Simulation summary

HSE06 on r2SCAN geometries predicts that a Zn atom (bonded to 4 O at 1.90 to 2.00 Å) in amorphous multicomponent oxide with In, Ga and Zn cations in a mole ratio of 1:1:4 (sample 5, generated by quenching, no defect introduced) (remark: such values missed their lab check; a learned potential made the glass; the sign means little, as η is near 1) has a ⁶⁷Zn quadrupolar coupling constant C_Q of -18.1 MHz.
ωB97M-V/SMD//B3LYP-D4 predicts that the fourth intermediate in the aqueous cleavage of the Si-N bond of Si(NHSiH3)(NH2)2-NHSiH3 (a cluster model of silicon nitride) by HF2⁻ with NH4⁺ (3 further explicit waters, etchant at 1 mol/L, its parts already together, associative path; at this point: adduct) has a WBI of the Si–N bond to the leaving group of 0.49, a central Si atomic charge (IAO) of 1.80 e and a net atomic charge of the leaving N from IAO population analysis of -0.98 e.
ωB97M-V without VV10//ωB97X-D3(BJ) gives gaseous SbH2(OtBu) (name: (tert-butoxo)dihydridoantimony) a permanent dipole moment (PDM) of 0.95 D.
r2SCAN+rVV10//rev-vdW-DF2 predicts that the conversion of surface-bound BH₃ to surface-bound BH₂ and one H adatom on Rh(111) with acac preadsorbed at an areal density of 1.9 nm⁻² (1.57 nm² cell, acac: acetylacetonate) (remark: the same calculation in rev-vdW-DF2 missed its lab check on clean surfaces' barriers; any barrier to entering the layer is left out; the slab's lower magnetic state isn't used) has a transition-state energy referenced to the vapour-phase reactant of -2.79 eV.
rev-vdW-DF2 gives atomic H adsorbed on Al/Rh-terminated RhAl(110) precovered with 2.0 Al(CH3) per nm² (1.01 nm² cell) a net Bader charge of the adsorbate of -0.31 e, an adsorption-induced work function shift Δφ of -0.05 eV and a highest-frequency harmonic mode of the adsorbate of 1130 cm-1.
harmonic transition-state theory on optB88-vdW//rev-vdW-DF2 gives the reaction Ru(acac)2(CO)* → Ru(acac)2* + CO* on Al/Ru-terminated RuAl(110) (acac: acetylacetonate) (remark: the same calculation in rev-vdW-DF2 missed its lab check on barriers; the barrier may be too low, as DFT didn't follow the whole path) a log10(k1/s⁻¹), forward step, T = 200 °C of 4.3, a log10(k1/s⁻¹), forward step, T = 300 °C of 5.8, a log10(k1/s⁻¹), forward step, T = 400 °C of 7.0 and a log10 of the reverse rate coefficient in s⁻¹ per surface site at 300 °C, for unit coverages of the reacting species of 3.4.
r2SCAN gives aluminum nitride (#186) (wurtzite, uniaxial compression along [21̄1̄0], all other stress components relaxed) (remark: past the first instability in r2SCAN) a smallest eigenvalue ρv² of the acoustic tensor under 14% compressive strain of -1.9 GPa.
PBEsol at r2SCAN's lattice predicts that a N-for-O substitution paired with a Na-for-Zn substitution in wurtzite zinc oxide (charge -1, C3v symmetry, local vibrational mode: the 2nd highest of 2, in a phonon gap) (remark: its lab check passed, but had no case like this) has a harmonic vibrational frequency of 352 cm-1.